DFT results

C₂₃H₂₅NO₄ (#2) by HSE06+D3(BJ) (remark: doubtful: the cell isn't fully relaxed) => lowest optical phonon frequency at Γ (imaginary shown as negative) 29.17 1/cm
C4H21NO6 (P21/m), at 1 GPa by CHGNet 0.3.0+D3(BJ) (machine-learned potential) => lowest optical phonon frequency at Γ (imaginary shown as negative) -36.80 1/cm
AgSbSeS (R3m) by PET-OMAD-S (machine-learned potential) => lowest optical phonon frequency at Γ (imaginary shown as negative) 69.24 1/cm
CoAuCuIn₃ (#164) by MACE-MPA-0 (machine-learned potential) => lowest optical phonon frequency at Γ (imaginary shown as negative) 36.61 1/cm